Calculated properties

formula; symmetry; system; functional; remark; result
TiHgCu₂S₄; I4̄2m, no. 121; -; r²SCAN; -; cell volume per atom 20 A^3/atom
ordered SnS₁.₅Se₀.₅; P1̄, no. 2; (100) biaxial strain, ε = -0.8%; rVV10; without LO-TO splitting; highest optical phonon frequency at Γ 306 cm^-1
Al₂Si₂S₃O₃; P1, no. 1; -; PBEsol; -; cell volume per atom 14 A^3/atom
PtBa₂H₄; I4/mmm, no. 139; at the lattice parameters of Sr₂PtH₄; PBEsol; without LO-TO splitting; highest optical phonon frequency at Γ 1959 cm^-1
Al2CO; R-3m; at 12 GPa; r²SCAN; -; dilatation ΔV/V -5.127 %
ordered BeSe₀.₅Te₀.₅; I4̄2d, no. 122; -; r²SCAN; -; heat of formation -0.7 eV/atom
BiSnIn₂Au; P3m1, no. 156; -; HSE06; -; heat of formation 0.0 eV/atom
RbKPb2Sb2; P4mm; -; HSE06; -; theoretical bandgap energy 0.0 eV